DFT results

rev-vdW-DF2 run on reaction CH* → C* + H* on Ni-terminated δ-Ni2Si(100) (axes b < a < c) finished: C-H bond length in the transition state (breaking bond) = 1.90 Å, imaginary frequency of the transition state (magnitude, rigid slab) = 585 cm-1, q_ads(TS), net Bader charge = -1.00 e, zero-point vibrational energy correction to the forward reaction barrier = -0.16 eV
LDA run on wurtzite AlN alloyed with In and Lu at 8.33% and 8.33% of the cation sites, respectively, stress-free, one quasi-random Al40In4Lu4N48 cell (remark: not checked against measurements) finished: cell parameter a = 3.170 Å, unit-cell parameter c = 5.044 Å
r2SCAN+rVV10 run on O_ad on free-standing ML 2H-MoTe2 (remark: the same atoms are lower as another defect; such values missed their lab check) finished: charge-state transition level (0/−1) referenced to the VBM = 1.35 eV, charge-state transition level (0/−1) under the CBM = -0.18 eV, ε(0/-1) − E_vac = -3.72 eV
r2SCAN+rVV10 run on scandium and tantalum co-doped Hf0.5Zr0.5O2, monoclinic P21/c polymorph, 6.25% and 6.25% of cation sites respectively, stress-free, one quasi-random Hf14Zr14Sc2Ta2O64 cell finished: average low-frequency dielectric constant at constant strain = 18.9, lowest principal static κ at fixed strain = 15.4, intermediate principal value of the clamped static dielectric tensor = 19.9, maximum principal static dielectric constant, strain-clamped = 21.5
r2SCAN+rVV10//rev-vdW-DF2 run on MoF6 adsorbed on Mo(110) already carrying 14.3 Zn adatoms per square nanometre, 1.12 nm² cell (remark: the same calculation in rev-vdW-DF2 missed its lab check on clean surfaces) finished: adsorption energy (negative values indicate binding) = -2.36 eV, ΔΔE_ads vs. clean surface (positive = weaker binding) = 1.01 eV
r2SCAN + a Boltzmann size-effect model run on PdBi (P63/mmc), (10-10) top surface, current in that plane and perpendicular to [-12-10], single crystal with fully diffuse surfaces (remark: not checked against measurements; its bulk resistivity comes from a calculation that missed its lab check) finished: 295 K resistivity of a square nanowire, 5 nm × 5 nm cross-section = 43.1 μΩ·cm, 295 K resistivity of a square nanowire, 10 nm × 10 nm cross-section = 27.8 μΩ·cm, 295 K resistivity of a square nanowire, 20 nm × 20 nm cross-section = 19.8 μΩ·cm
transition-state theory on r2SCAN+rVV10 run on Si0.5Ge0.5(100) 2×1 with a single F bonded to each dimer atom, etch step (*Ge)SiF3 + *Ge-F → *Ge + *Ge + SiF4(g) (SiF4 leaving, with a neighbour's F; once the site has reacted with 2 F2), at a site where one Si atom starts bonded to F at 1.56, F at 1.59, F at 1.59, Ge at 2.36 Å, 1.22 nm² cell (remark: this method missed its lab check on barriers; one random arrangement of the alloy) finished: log10 k for crossing the barrier at 25 °C (k in s⁻¹) = 2.7, log10 k for crossing the barrier at 250 °C (k in s⁻¹) = 7.0, log10 k for crossing the barrier at 600 °C (k in s⁻¹) = 9.3
LDA on r2SCAN geometries run on cubic BN (F-43m), slip by 1/2[1-10] on the (110) plane (remark: not checked against measurements; the true top may lie between two points) finished: γ_usf, relaxed parallel as well as perpendicular to the slip plane = 6761 mJ/m²
HSE06 run on 4H-SiC, tungsten at an interstitial site, 4H polytype, charge +1, spin 1/2, about C3v symmetry, nucleus: Si with 4 C at 1.83 to 1.88 Å, 3.99 Å from the atom with the most spin, mean of 3 alike (remark: the isotropic part lacks core polarization) finished: ²⁹Si A-tensor principal component of least magnitude = 3.14 MHz, intermediate-magnitude principal value of the ²⁹Si hyperfine tensor = 4.19 MHz, ²⁹Si HF tensor principal value Aii (largest in magnitude) = 4.74 MHz
DD-PBE0 on HSE06 geometries run on diamond cubic Si (Fd-3m), vacancy of Si next to a vacancy of Si, charge -1, spin 1/2, about Cs symmetry, nucleus: Si with 3 Si at 2.34 to 2.35 Å, with the most spin (remark: the ground state is unsure; may not be the lowest state of this charge; may be spin-contaminated; not the lowest state that a search found) finished: spin-up minus spin-down electron count in the atom's Voronoi cell = 0.320 electrons
RPBE//r2SCAN+rVV10 run on W(110) with a terrace F coverage of 8.0 nm⁻², etch step *WF4 + *F → WF5(g) (the W is an adatom, and takes F from the terrace), 1.13 nm² cell (remark: not checked against measurements; the open-shell product is less sure) finished: ΔE_rxn (to separated products) = 2.07 eV, reaction energy of the product desorption step = 1.47 eV
LAK on r2SCAN geometries run on Si (Fd-3m) with B on 1.56% of the Si sites (7.7×10²⁰ cm⁻³), periodic array of neutral dopants, at the undoped r2SCAN lattice, no spin-orbit coupling (remark: not checked against measurements) finished: VBM position above EF in the charged, jellium-compensated undoped cell with the same hole count = 0.254 eV
HSE06 run on an adatom of Cu on free-standing monolayer 1T-HfS2 finished: most stable charge state for EF at midgap = 1 e, q_max (stable charge states) = 1 e, stable charge state, min. = 0.00 e
HSE06 on r2SCAN+rVV10 geometries run on free-standing ZrO2 slab (parent phase: polar orthorhombic Pca21, orientation: (001), cation layers: 6), polar axis c, with 1 HCl taken up on each face per 27 Å² cell, faces named by its polarization as cut (remark: not checked against measurements; the film left that phase as it relaxed, and what it became depends on the search; rough, as the bare film leaves this phase) finished: ΔE_ads per HCl vs. the bare slab (exothermic if negative) = -1.529 eV
RPBE on r2SCAN geometries run on trigonal Ta2N (P-31m), nickel substitutional on nitrogen, the lowest of the inequivalent sites (remark: not checked against measurements) finished: Ni impurity formation energy, referenced to bulk Ni and N2 = 4.75 eV
a collision-limit estimate on r2SCAN-D4//PBE0-D3(BJ) run on gas-phase reaction Ba(OiPr)2 → Ba(OiPr) + OiPr (remark: not checked against measurements) finished: log10 of the upper-bound first-order rate constant (s⁻¹) in the high-pressure limit at 200 °C = -23.3, log10 of the upper-bound first-order rate constant (s⁻¹) in the high-pressure limit at 300 °C = -16.0, log10 of the upper-bound first-order rate constant (s⁻¹) in the high-pressure limit at 400 °C = -10.8